Computed values

Calculations on the BaNi₄O₈(011̄2) surface (R3̄m, no. 166) (terminated by O over O and 2 Ni, from the bulk band edges) with HSE06 yield a VBM depth below vacuum of 6.79 eV.
With HSE06, we obtain for the beta-Ca₃Al₂N₄(100) surface (terminated by half a plane of Ca over CaN, from the bulk band edges) a VBM depth below vacuum of 2.46 eV.
Calculations on a (101̄)-oriented surface of sodium orthothioborate (Na₃BS₃) (C2/c, no. 15) (terminated by Na over S, from the bulk band edges) with r2SCAN yield a VBM depth below vacuum of 4.92 eV.
Calculations on the La₂HfO₅(210) surface (Pnma, no. 62) (terminated by 3 O over 2 O, from the bulk band edges) with r2SCAN yield a VBM depth below vacuum of 6.14 eV.